r²SCAN and r²SCAN+rVV10 gives monoclinic Bi5O7I (remark: has imaginary modes) a high-frequency relative permittivity of 5.82, a refractive index of 2.41, a birefringence magnitude of 0.164, a sub-bandgap reflectance of 0.171, a clamped-ion polarisability of 35.8 Å³ per formula unit and a highest polar longitudinal optical phonon frequency of 624 cm^-1.